First-principles data

Calculations on Tc<sub>2</sub>Mo<sub>4</sub>SnSe<sub>8</sub> (P-1) with r²SCAN+rVV10 yield a formation energy from the elements of -0.6 eV/atom. Calculations on Ga<sub>3</sub>In<sub>2</sub>Zn<sub>3</sub>Cd<sub>2</sub>As<sub>5</sub>S<sub>5</sub> (Pmm2) with DFT (r2SCAN) yield a magnetization M of 0.0 Bohr magnetons per atom. With DFT (r2SCAN), we obtain for Na2AgPS4 (I-42m) a ρ<sub>calc</sub> of 3.14 g/cm3, a ΔE vs. competing phases of 30 meV atom⁻¹ and a crystal binding energy relative to isolated atoms of 3.29 eV/atom. With DFT (r2SCAN), we obtain for Li2CuVS4 (P222) an incompressibility of 19 GPa. With DFT (r2SCAN), we obtain for ZnPt<sub>2</sub>Sc (I4/mmm) a ρ<sub>calc</sub> of 13.29 g/cm3, a ΔE vs. competing phases of -18 meV atom⁻¹, a crystal binding energy relative to isolated atoms of 5.25 eV/atom and a DOS(E<sub>F</sub>) of 0.27 per eV per atom. Calculations on Sn<sub>2</sub>Ca<sub>2</sub>Te<sub>3</sub>Se (P2<sub>1</sub>/m) with r²SCAN+rVV10 yield a magnetization M of 0.0 Bohr magnetons per atom. With DFT (r2SCAN), we obtain for BeNi<sub>2</sub> (I4/mmm) an incompressibility of 205 GPa. Calculations on GaLu<sub>3</sub>Se<sub>2</sub> (Immm) with DFT (r2SCAN) yield an intrinsic resistivity at 300 K of 24 μΩ·cm. With DFT (r2SCAN), we obtain for the (111) surface of V7Fe9Sb8 (F-43m) a surface formation energy of 1.4 J/m2. With DFT (r2SCAN), we obtain for Al<sub>4</sub>Si<sub>3</sub>N<sub>8</sub> (P3m1) a G of 121 GPa and an elastic modulus of 299 GPa. Calculations on LuMgAuS3 (R3m) with HSEsol yield a calculated smallest direct band-gap energy E<sub>g</sub>,dir of 3.91 eV, a calculated band gap including spin-orbit coupling of 3.09 eV, a ρ<sub>calc</sub> of 5.68 g/cm3 and a ΔE vs. competing phases of 28 meV atom⁻¹. Calculations on a GaZnAuLi<sub>3</sub>As<sub>3</sub>(111) slab (C222<sub>1</sub>) with DFT (r2SCAN) yield a surface formation energy of 0.5 J/m2. Calculations on a Nb<sub>2</sub>Bi<sub>3</sub>LaPbO<sub>11</sub>Te(102) slab (C2/m) with DFT (r2SCAN) yield a work function of 4.4 eV. With DFT (r2SCAN), we obtain for a GaCd<sub>2</sub>Mg<sub>5</sub>(001) slab (I4/mcm) a work function of 3.8 eV. With r²SCAN+U, we obtain for BiFe2SbO6 (R3) a magnetization M of 0.0 Bohr magnetons per atom. Calculations on MoTi<sub>15</sub>N<sub>17</sub>Br<sub>15</sub> (P4mm) with DFT (r2SCAN) yield a mean atomic volume of 22 A^3/atom. With vdW-DF-cx, we obtain for Ca6LaN2 (P-3m1) a ρ<sub>calc</sub> of 2.56 g/cm3, a ΔE vs. competing phases of 36 meV atom⁻¹ and a DOS(E<sub>F</sub>) of 0.62 per eV per atom. Calculations on CrAl<sub>2</sub>O<sub>6</sub> (P4<sub>2</sub>/mnm) (non-spin-polarized) with DFT (r2SCAN) yield a mean atomic volume of 9 A^3/atom. With DFT-PBEsol, we obtain for Zr<sub>4</sub>Mg<sub>3</sub>N<sub>7</sub> (I4/mmm) a ρ<sub>calc</sub> of 5.63 g/cm3, a ΔE vs. competing phases of 25 meV atom⁻¹ and a DOS(E<sub>F</sub>) of 0.10 per eV per atom. With DFT (r2SCAN), we obtain for YInTe3 (Fddd) a ρ<sub>calc</sub> of 5.48 g/cm3, a ΔE vs. competing phases of 92 meV atom⁻¹ and a crystal binding energy relative to isolated atoms of 3.65 eV/atom. Calculations on a ZnCdO<sub>2</sub>(110) slab (Pmn2<sub>1</sub>) with DFT (r2SCAN) yield a surface formation energy of 0.9 J/m2. Calculations on Sc<sub>3</sub>SiSe<sub>2</sub> (P-3m1) with DFT (r2SCAN) yield a mean atomic volume of 21 A^3/atom. Calculations on AlMgSiBAs<sub>4</sub> (I-4) with DFT (r2SCAN) yield a formation energy from the elements of -0.3 eV/atom. With r²SCAN+rVV10, we obtain for magnesium indium selenide (R-3m) an incompressibility of 34 GPa. With r²SCAN+U, we obtain for Mo<sub>2</sub>Ga<sub>3</sub>BiLu<sub>2</sub>O<sub>12</sub> (I4<sub>1</sub>/acd) (remark: the magnetic order is undecided) a highest magnetic moment on any atom of 1.77 μB, a μ<sub>0M</sub> of 0.00 T and an energy by which FM order is favored over the best competing order of -2 meV per magnetic atom. Calculations on NiMgO<sub>2</sub> (R-3m) (temperature: 300, mass of: Mg, mass: 58.7) with Boltzmann equation in r²SCAN+U, with Mg's mass set to 58.7 (remark: without scattering by spins) yield an orientation-averaged phonon thermal conductivity at room temperature from the Boltzmann transport equation using r²SCAN+U and a modified mass for one element of 25.62 W/m-K, a lattice thermal conductivity along the most conductive direction at room temperature from the Boltzmann transport equation (r2SCAN+U, atomic mass of one element changed) of 26.49 W/m-K, a r2SCAN+U BTE phonon thermal conductivity κ<sub>ph</sub> in the direction of poorest heat conduction at room temperature, with one element's atomic mass changed of 25.19 W/m-K, a lattice thermal conductivity anisotropy ratio κ<sub>max</sub>/κ<sub>min</sub> at room temperature (BTE, r2SCAN+U, one element's mass changed) of 1.05, an average κ<sub>L</sub> without isotope scattering at room temperature (r2SCAN+U BTE, one element's mass changed) of 26.72 W/m-K and an a-axis lattice thermal conductivity at room temperature (BTE, r2SCAN+U, atomic mass of one element modified) of 25.19 W/m-K. With a thermal average over PBEsol's bands (fitted to HSE06's, with spin-orbit coupling), we obtain for Al2GeTe (I-42d) (carriers: holes) a hole conductivity effective mass (HSE06 bands) of 0.452 m0. Calculations on MnMg<sub>2</sub>F<sub>6</sub> (P-31m) with r²SCAN+U (remark: the magnetic order is undecided) yield a magnetization M of 0.0 Bohr magnetons per atom. Calculations on Zn<sub>4</sub>Si<sub>10</sub>O<sub>23</sub>F<sub>2</sub> (C2) with DFT (r2SCAN) yield a G of 27 GPa and an elastic modulus of 67 GPa. With DFT (r2SCAN), we obtain for K<sub>3</sub>Sb<sub>7</sub>O<sub>9</sub>S<sub>3</sub> (P6<sub>3</sub>) a mean atomic volume of 23 A^3/atom. Calculations on indium(III) iodide (P-3) with DFT (r2SCAN) yield a G of 8 GPa and an elastic modulus of 21 GPa. Calculations on Y2AsBr2 (R-3m) with DFT (LDA) yield an incompressibility of 34 GPa.